First-principles data

Crystal, Symmetry, Case, Theory, Remark, Result
RhCu2Mo, "P-6m2, no. 187", -, WC, -, density of states within about 0.4 eV of the Fermi energy 0.837 states/eV per atom
MgLi11, "P-6m2, no. 187", "Zn atom occupying a Li lattice site (Zn_Li) (site 4 of 6), 1 in every 44 substituted", DFT (PBEsol), -, density of states within about 0.4 eV of the Fermi energy 0.440 states/eV per atom
SnSiGe2, "R3m, no. 160", "C atom occupying a Ge lattice site (C_Ge) (next to 1 Si and 3 Sn), 6.25% C substitution", LAK, -, density of states within about 0.4 eV of the Fermi energy 0.044 states/eV per atom
Mo4Ge5Si3, "Pm, no. 6", -, rSCAN, -, density of states within about 0.4 eV of the Fermi energy 0.107 states/eV per atom
GeSi2C2Sn, I-4m2, -, DFT (PBEsol), -, density of states within about 0.4 eV of the Fermi energy 0.160 states/eV per atom
yttrium hexaboride (YB6), "Pm-3m, no. 221", -, DFT-LDA, -, density of states within about 0.4 eV of the Fermi energy 0.120 states/eV per atom
FeRuSr2O6, "Fm-3m, no. 225", "Co atom occupying a Fe lattice site (Co_Fe), 1 in every 4 substituted", DFT (PBE), not the ground state; doubtful, density of states within about 0.4 eV of the Fermi energy 0.602 states/eV per atom; spin polarization near the Fermi level 22.20 %; total spin moment ms of the cell 13.71 Bohr magnetons; largest atomic spin magnetic moment 3.643 Bohr magnetons
C15 TiCo2, Fd-3m, "Sc substituting for Ti, 25% Sc", DFT (PBEsol), -, density of states within about 0.4 eV of the Fermi energy 1.357 states/eV per atom
palladium diarsenide (PdAs2), "Pa-3, no. 205", "P atom occupying an As lattice site (P_As), 1 in every 16 substituted", DFT (PBE), -, density of states within about 0.4 eV of the Fermi energy 0.271 states/eV per atom
PbGe7, "P3m1, no. 156", "Al atom occupying a Ge lattice site (Al_Ge) (site 1 of 7), 1 in every 28 substituted", DFT (PBEsol), -, density of states within about 0.4 eV of the Fermi energy 0.124 states/eV per atom
CSi5, "C2/m, no. 12", -, DFT-LDA, -, density of states within about 0.4 eV of the Fermi energy 0.156 states/eV per atom
tantalum disilicide (TaSi2), "P3_112, no. 151", -, DFT (PBE), -, density of states within about 0.4 eV of the Fermi energy 0.302 states/eV per atom